According to DFT (r2SCAN), Sc₂S₂Se [No. 71] (uniaxial [001] strain of -1%) has a longest distance from Sc to its first shell of neighbours of 2.695 Å and a mean transverse strain of 0.169 %.
At the hybrid DFT (HSE06) level, In₂Co₃Ge₂ [No. 71] shows a volume of 14.7 Å³ per atom.
According to TM, Nb4Rh4Sn3Sb [P-43m] (-1% biaxial strain in the (111) plane) has a calculated band gap of 0.00 eV.
According to DFT (r2SCAN), Co₂CsP₂ [No. 139] (uniaxial [001] strain of -1.6%) has a lowest optical phonon at the zone centre (negative if imaginary) of 76.91 cm⁻¹.
According to hybrid DFT (HSE06), WMo₃O₁₂ [No. 1] has a calculated band gap of 2.85 eV.
At the DFT-PBEsol level, Ga7PSb6 [I-4m2] shows a lowest optical phonon at the zone centre (negative if imaginary) of 36.60 cm⁻¹, a mean lattice thermal conductivity at 300 K of 14.57 W/(m K), a lattice thermal conductivity across the c axis at 300 K of 16.64 W/(m K) and a mean lattice thermal conductivity at 300 K with a single isotope of each element of 14.83 W/(m K).
At the PET-OMAD-S (machine-learned potential) level, Cd₄AuZr [No. 191] (remark: without LO-TO splitting) shows a top optical phonon of 174 cm⁻¹.
At the vdW-DF2 level, CuAu₂SbSe₄ [No. 121] shows a density of states within about 0.4 eV of the Fermi level of 0.703 states/eV per atom.
At the DFT (r2SCAN) level, HgAg₂GeS₄ [No. 121] shows a density of 5.533 g/cm³, a mean distance to the nearest neighbour of 2.357 Å, a lattice constant a of 5.629 Å, a lattice constant c of 11.69 Å and a mean distance from the S site to its 4 nearest neighbours of 2.476 Å. In the lab, HgAg2GeS4 (orthorhombic) shows a density of 5.629 g/cm³ (calculated from X-ray cell).
At the RPA@r²SCAN level, WCo3In2 [P4/mmm] shows an energy of formation of 0.19 eV per atom.
At the vdW-DF2 level, SnMgS₃ [No. 62] (remark: doubtful: it relaxed to a cell whose proportions differ from the given one's by over 8%) shows a volume of 23.2 Å³ per atom.
According to SevenNet-0+D3(BJ) (machine-learned potential), GaBrI₂ [No. 2] has a bulk modulus of 9 GPa.